Computed values

Crystal, Symmetry, Case, Method, d_min(Rh–Rh) [Å]
Ga8RhSe7, C2/m, small pair separation, r2SCAN+D3(BJ), 3.056
Ti7RhAl4C4, Aem2, two solute atoms far from each other, r²SCAN, 5.153